Computed values

Task: estimate the r2SCAN+rVV10 result for the hexagonal Ba<sub>2</sub>PtGe<sub>3</sub> (10-10) surface (No. 189).
Answer: surface energy 0.64 J/m2

Q: What does r2SCAN+rVV10 give for the (1 -1 0) surface of triclinic thallium tungstate (Tl<sub>2</sub>WO<sub>4</sub>) (No. 2) (remark: perhaps lowered by a distortion)?
A: The surface energy is 0.46 J/m2.

Task: estimate the r2SCAN result for the (01-14) surface of K3La2Cd4As3Se4 (P-3m1).
Answer: surface energy 0.36 J/m2

Q: What does r2SCAN give for the (111) surface of Ce2Rh2O7 (Fd-3m) (remark: may be polar)?
A: The surface energy is 0.99 J/m2.

Task: estimate the r2SCAN+rVV10 result for the (1 0 0) surface of monoclinic Cs<sub>2</sub>(SH)(SeH) (No. 6).
Answer: surface energy 0.15 J/m2

Q: What does r2SCAN give for the (1 1 0) surface of tetragonal iron monoaluminide (FeAl) (No. 123)?
A: The surface energy is 1.80 J/m2.

Q: What does r2SCAN give for the triclinic Sr<sub>16</sub>Bi<sub>7</sub>PdPtSc<sub>7</sub>O<sub>48</sub> (0 0 1) surface (No. 2)?
A: The surface energy is 1.17 J/m2.

Q: What does r2SCAN give for the trigonal Zr<sub>8</sub>Rh<sub>4</sub>B<sub>19</sub> (0001) surface (No. 164)?
A: The surface energy is 1.93 J/m2.

Task: estimate the r2SCAN result for the tetragonal GaSeI (1 0 0) surface (No. 88).
Answer: surface energy 0.02 J/m2

Q: What does r2SCAN give for the tetragonal YbNi<sub>2</sub>As<sub>2</sub> (2 0 1) surface (No. 129) (spin-paired calculation)?
A: The surface energy is 0.99 J/m2.

Q: What does r2SCAN give for the (001) surface of Nd3NS3 (Pnma)?
A: The surface energy is 0.52 J/m2.

Q: What does r2SCAN+rVV10 give for the (100) surface of La2PtSb2 (I-42d)?
A: The surface energy is 0.88 J/m2.